Computed values

Crystal & Case & Functional & Remark & Result \\
\hline
added Mo atom in a-HfAl2O5 & defect charge 0, energetically preferred site of each cell, arithmetic mean over cells & DFT-r2SCAN & this method missed its lab check; a learned potential made the glass & shortest interatomic distance from Mo 2.11 angstrom \\
isolated Bi adatom on an unsupported 1T-SnS2 monolayer & - & rev-vdW-DF2 & a further charge may be stable & equilibrium charge state at midgap 1 e \\
a-SiO2 on a-InGaZnO4 (model 2) & Zn atom (bonded to 4 O at 1.86 to 2.05 Å; 6.5 Å into the amorphous InGaZnO4 from the interface) in a stack & PBEsol ΔSCF on HSE06 geometries & atoms' shifts narrowly missed their lab check; one small model of the interface & ΔE_B(Zn 2p) referenced to the average line position inside the a-InGaZnO4 layer 0.03 eV; initial-state contribution to the Zn 2p core-level shift relative to the mean line inside the amorphous InGaZnO4 0.15 eV; final-state contribution to the Zn 2p core-level shift relative to the mean line inside the amorphous InGaZnO4 -0.12 eV \\
aqueous equilibrium [Al(H2O)6]³⁺ + C10H12N2O8⁴⁻ ⇌ [Al(C10H12N2O8)]⁻ + 6 H2O & ligand, in any protonation state: ethylenediaminetetraacetate & ωB97M-V/C-PCM//B3LYP-D4 with no outer waters & the same calculation in ωB97M-V/SMD missed its lab check & log10 of the association constant at 25 °C 89.8 \\
amorphous In-Ga oxide (In:Ga = 1:2) & O atom (bonded to 1 In and 3 Ga; 3.04 Å from the defect) at an O vacancy holding one H (charge -1; as H on metal; the missing O was bonded to 1 In and 3 Ga; nearest metals In at 2.0 Å, Ga at 2.1 Å, Ga at 2.2 Å, Ga at 2.4 Å and Ga at 3.2 Å) & LAK on r2SCAN geometries & such values missed their lab check; a learned potential made the glass; metals trap two of the electrons, and in HSE06 such forms are almost never as stable as charge +1; the sign means little, as η is near 1 & C_Q(¹⁷O) -1.81 MHz \\
Zr-O bond breaking by F⁻(aq) in ZrO2 modeled as a Zr(OH)2F-OZr(OH)3 cluster & microsolvated by 3 additional H2O, etchant at 1 M, associative route (new group binds the metal first), not the lowest identified & r2SCAN-D4/SMD//B3LYP-D4 & this method missed its lab check; the metal has fewer neighbors than in many solids, so may react far more easily than its film; the metal may hold too few waters; ωB97M-V's barriers on metals are below measured ones; forms with a further bridge, which can be much lower, were left out & Gibbs free energy barrier at 25 °C (largest rise from the reactants or any preceding minimum) 52.8 kJ mol⁻¹ \\
SiHCl3/Si(100)-(2×1) with NH2 and H on opposite ends of each dimer and every NH2 on the same side of the row & molecularly adsorbed at 0.85 per nm² & r2SCAN+rVV10 & distant slab atoms move, so it may depend on the cell's size & shortest bond length between an Si atom of the adsorbate and an N atom of the surface 2.06 angstrom; N-H(surf)···Cl hydrogen bond length (shortest, H···Cl) 2.49 angstrom; largest adsorption-induced change in Si-Cl bond length 0.132 angstrom; largest adsorption-induced change in Si-H bond length 0.016 angstrom \\
amorphous In-Ga-Zn-O (In:Ga:Zn = 1:3:6) & Ga atom (bonded to 4 O; 3.15 Å from the defect) at an O vacancy holding one H (charge -1; as H on metal; the missing O was bonded to 1 In and 2 Zn; nearest metals Zn at 1.8 Å, In at 2.1 Å, Zn at 2.8 Å, Zn at 2.8 Å and Zn at 3.0 Å) & DFT-r2SCAN & such values missed their lab check; a learned potential made the glass; it may ionize in a larger cell; metals trap two of the electrons, and in HSE06 such forms are almost never as stable as charge +1 & NQCC C_Q for Ga-71 -8.5 MHz; asymmetry parameter η of the electric field gradient tensor 0.39 \\
OH⁻ attack on a SiHF2-GeH3 cluster representing SiGe with Si–Ge bond rupture in aqueous medium & 3 additional explicit water molecules, 1 M etchant, associative pathway, not the lowest path found & r2SCAN-D4/SMD//B3LYP-D4 & this method missed its lab check; rough, as a constrained structure stands in for a saddle; ωB97M-V's barriers for Ge and SiGe are far above those from measured etch rates & Gibbs free energy barrier at 25 °C (largest rise from the reactants or any preceding minimum) 38.7 kJ mol⁻¹ \\
polar orthorhombic (Pca21) Hf0.5Zr0.5O2 with Al on 6.25% of the cation sites and compensating vacancies on 1.56% of the O sites & stress-free, Hf15Zr15Al2O63 SQS supercell, one configuration & DFT (LDA) & not checked against measurements & B_H 215 GPa; modulus of rigidity (Hill average) 93 GPa \\
Si-terminated PtSi(011) slab (axes b < a < c) carrying adsorbed SiH2N(CH3)2 & - & rev-vdW-DF2 & - & q_Bader(ads) 0.11 e; work function change upon adsorption at one adsorbate per 1.58 nm² -0.71 eV; largest harmonic frequency of the adsorbed species 3036 cm-1 \\
intermediate of the gas-phase reaction HCl + Si(NH2)4 → NH3 + SiCl(NH2)3 & singlet, whose only reacting bonds are the old Si-N and the new H-N; second reactant: a molecular model of an amino group; surface modeled: silicon nitride & PBE0-D3(BJ)//ωB97X-D3(BJ) & not checked against measurements & H(298 K) − ΣH(free reactants, 298 K) -46.4 kJ mol⁻¹ \\